Computed values

formula & symmetry & system & method & shortest Ar-Al interatomic distance [Å] & shortest Ar-Sc interatomic distance [Å] & d(Ar–V_Sc) with the vacancy at the nearest ideal Sc site [Å] \\
\hline
ScAl & Pm-3m & Ar trapped at a vacancy of Sc, Ar next to 8 Al and 6 Sc & r²SCAN & 3.10 & 3.14 & 0.10 \\